First-principles data

mercury telluride (HgTe) [I4₁/amd] by r²SCAN+D4 -> formation energy 0.08 eV per atom; vs experimental value: HgTe (F-43m): formation enthalpy = -33.89 kJ/mol, or -0.1756 eV/atom